First-principles data

When As2KSnZn4 (P-6m2) is calculated with r²SCAN, the net magnetic moment is 0.00 μB per atom.
When S2Sc2Se (C2/m) is calculated with HSE06, the net magnetic moment is 0.00 μB per atom.
We ran r²SCAN+rVV10 on CrCsF6 (R-3) (remark: the magnetic order is undecided) and found that its net magnetic moment is 0.12 μB per atom.
We ran r²SCAN on Cs2KSb (F-43m) and found that its net magnetic moment is 0.00 μB per atom.
When BrSZr (Pmmn) is calculated with rev-vdW-DF2, the net magnetic moment is 0.00 μB per atom.
When Sc5Pt2 (Ibam) is calculated with r²SCAN, the net magnetic moment is 0.00 μB per atom.
When K2NiTe4 (I4/m) is calculated with r²SCAN+rVV10, the net magnetic moment is 0.00 μB per atom.
When AsGa4P2Sb (I-4) is calculated with HSE06, the net magnetic moment is 0.00 μB per atom.